Task: estimate the HSE result for the random-alloy phase of LaxY1−xNbO4 (x = 0.65) (space group #15).
Answer: theoretical SOC-corrected band gap 5.31 eV, theoretical Eg^dir 5.39 eV and theoretical bowing parameter b of the energy gap 0.07 eV

Task: estimate the r2SCAN+rVV10 with HSE06 band edges result for Sn(Sb) in La3SbS6 (space group #36).
Answer: transition level ε(0/−) measured from the VBM 1.01 eV and transition level ε(0/−) measured down from the CBM 0.97 eV

Task: estimate the HSE result for SnPbIBr3 (space group #63).
Answer: theoretical band gap of the monolayer 2.75 eV

Task: estimate the HSE result for the (010) surface of La2AgF8 (space group C2/m) (ending in F over La, from the bulk band edges).
Answer: conduction band minimum below the vacuum level 5.23 eV

Task: estimate the r²SCAN result for the AlCuTeS(010) surface (space group #9) (Al termination above TeS).
Answer: energy of the lowest unoccupied surface state below the CBM 0.43 eV and directionally averaged tensile surface stress 0.4 N/m

Task: estimate the r²SCAN result for the MoZrSc2O8(010) surface (space group #65) (2 O termination above Sc2ZrMoO4, from the bulk band edges).
Answer: conduction band minimum below the vacuum level 5.20 eV

Task: estimate the r²SCAN result for the RhGaSr3O6(01-12) surface (space group #167) (half a layer of SrGa termination above O, from the bulk band edges).
Answer: valence band maximum below the vacuum level 3.60 eV

Task: estimate the r2SCAN+rVV10 with HSE06 band edges result for F(Te) in stannite-type CdCu2SiTe4 (in the growth that favours it most).
Answer: formation energy (charge +1, Fermi level at VBM) 1.51 eV, formation energy (charge -1, Fermi level at VBM) 3.44 eV and formation energy (charge -2, Fermi level at VBM) 5.29 eV

Q: What does HSE give for the Sr2SiO4(001) surface (space group #70) (2 O termination above Sr2Si, from the bulk band edges)?
A: The conduction band minimum below the vacuum level is 1.46 eV.

Task: estimate the PBE0 result for C on Si's site next to Hf on Si's site in α-quartz SiO2 (space group P3221) (remark: C_Si–Hf_Si(-2) can rearrange into a lower defect; C_Si–Hf_Si(-2) has rearranged away from the named sites; the host may rearrange around C_Si–Hf_Si(-2); C_Si–Hf_Si can rearrange into a lower defect).
Answer: transition level ε(0/2−) measured from the VBM 7.16 eV

Task: estimate the HSE result for the N(O)-Y(Zr) complex in zircon (ZrSiO4) (remark: N_O–Y_Zr(+4) may not be converged; the host may rearrange around N_O–Y_Zr(+4)).
Answer: metastable transition level ε(4+/3+) measured from the VBM 1.53 eV and metastable transition level ε(4+/3+) measured down from the CBM 4.92 eV

Q: What does r²SCAN give for the C14 Cr2Ti(10-10) surface (Ti2Cr termination above 2 Cr)?
A: The surface energy is 3.06 J/m².

Q: What does HSE give for the AgCSO3F3(10-11) surface (space group #148) (F termination above O (out of AgO), F, C (out of CF), S, O, F (out of CF), O, Ag (out of AgO) and F, from the bulk band edges)?
A: The conduction band minimum below the vacuum level is 4.63 eV.

Q: What does HSE give for the Hf(Y)-Va(Y) complex in cubic Y2O3?
A: The Eb for Hf(Y)^• + Va(Y)′′′ ⇌ (Hf(Y)–Va(Y))′′ (isolated defects minus complex) is 1.05 eV.

Task: estimate the DD-RSH-CAM result for Al(i) in rhombohedral Al4C3 (remark: further charges may be stable).
Answer: transition level ε(3+/2+) measured from the VBM 1.12 eV, transition level ε(3+/2+) measured down from the CBM 1.19 eV, transition level ε(2+/+) measured from the VBM 1.59 eV, transition level ε(2+/+) measured down from the CBM 0.72 eV, transition level ε(+/0) measured from the VBM 2.30 eV and transition level ε(+/0) measured down from the CBM 0.02 eV

Task: estimate the r²SCAN result for the (101) surface of BaZnGa2Si (space group Imm2) (ending in half a plane of Ba over Zn).
Answer: work function Φ 2.29 eV